formula & method & Al–S internuclear separation for the new bond in the first-listed product [Å] & MBO of the newly formed Al–S bond in product 1 & q_Al (Hirshfeld, product 1) [e] & H-C distance (new bond, second product) [Å] & Mayer bond index for the H-C bond formed in the second product \\
\hline
gas-phase protonolysis Al(CH3CH(CH3)O)(CH3)2 + CH3SH → Al(CH3CH(CH3)O)(CH3S)(CH3) + CH4 & ωB97X-D3(BJ) & 2.18 & 1.18 & 0.55 & 1.10 & 1.00 \\